{"compound": "Si(100)-(2×1), with one H on each dimer atom", "system": "surface Si atom (bonded to 3 Si, and to Hf of the adsorbate; 0.2 Å above the adsorbate-free surface's top heavy atom) beside the adsorbed product of the step Si-H* + Hf(MeCp)2Me(OMe) → Si-Hf(MeCp)2(OMe)* + CH4, coverage 0.85 per nm²", "method": "r²SCAN+rVV10", "remark": "the product may have lower forms", "Si-Si bond length (min) [Å]": 2.40, "longest Si–Si bond [Å]": 2.41, "length of the Si-Hf bond to the adsorbed species [Å]": 2.79}